Computed values

β-GaSe (space group P63/mmc), at 1 GPa; LDA; wavenumber of the lowest-lying optical phonon at the Brillouin zone centre (negative if imaginary): 23.51 cm^-1
LiAgCO3 (space group Pm); MACE-MPA-0 (machine-learned potential); wavenumber of the lowest-lying optical phonon at the Brillouin zone centre (negative if imaginary): 25.23 cm^-1
PtAgCu<sub>2</sub> (space group P2); EAM (force field); wavenumber of the lowest-lying optical phonon at the Brillouin zone centre (negative if imaginary): 54.72 cm^-1
MgSiO3 (space group Cm); SevenNet-l3i5+D3(BJ) (machine-learned potential); wavenumber of the lowest-lying optical phonon at the Brillouin zone centre (negative if imaginary): -48.33 cm^-1
Co<sub>2</sub>PtNi<sub>2</sub> (space group R3m); SevenNet-l3i5 (machine-learned potential); wavenumber of the lowest-lying optical phonon at the Brillouin zone centre (negative if imaginary): 56.64 cm^-1
SiGeO<sub>4</sub> (space group Cmmm); PBEsol; wavenumber of the lowest-lying optical phonon at the Brillouin zone centre (negative if imaginary): 140.1 cm^-1
Cd<sub>2</sub>SSe (space group P3m1), +0.75% (0001) biaxial strain; PBE+D4; wavenumber of the lowest-lying optical phonon at the Brillouin zone centre (negative if imaginary): 30.65 cm^-1
Ca<sub>2</sub>BiTaO<sub>6</sub> (space group I4/m); LDA; wavenumber of the lowest-lying optical phonon at the Brillouin zone centre (negative if imaginary): -209.1 cm^-1